DFT results

Crystal & Symmetry & Functional & Theoretical smallest direct gap [eV] \\
\hline
BeZnSe2 & P3m1 & HSE06 & 3.377 \\